Calculated properties

HSE06 on r²SCAN geometries gives an O atom (bonded to 1 In, 1 Ga and 1 Zn; 3.84 Å from the defect) at interstitial H (charge -1; as a hydroxyl; nearest metals In at 2.5 Å, In at 2.7 Å, Ga at 2.9 Å, In at 3.0 Å and Ga at 3.0 Å) in InGaZnO4 in a low-density amorphous state at 5.53 g/cm³ (remark: such values missed their lab check; a learned potential made the glass; it may ionize in a larger cell; metals trap two of the electrons, and in HSE06 such forms are almost never as stable as charge +1) a quadrupole coupling C_Q of ¹⁷O of 5.24 MHz.